DFT results

Q: What does HSE06 give for Zn_Hf point defect close to the interface of amorphous HfO2 on amorphous In3GaZn2O8 (5.8 Å from interface 2 in a-HfO2, coordinated by 6 O) (remark: one site in one model; shallow levels aren't counted)?
A: The equilibrium charge state for EF = E_VBM of a-In3GaZn2O8 is 0.00 e and the q at EF = E_CBM of amorphous In3GaZn2O8 is -2 e.

Task: estimate the TASK result for defect complex of an oxygen vacancy and an added nitrogen atom near the a-Al2O3/a-In3GaZn2O8 heterointerface (d_int = 0.4 Å (in a-Al2O3, from interface #2)) (remark: one site in one model; shallow levels aren't counted; includes a wider rearrangement of the stack).
Answer: equilibrium charge state for EF = E_VBM of a-In3GaZn2O8 4 e and q at EF = E_CBM of amorphous In3GaZn2O8 -1 e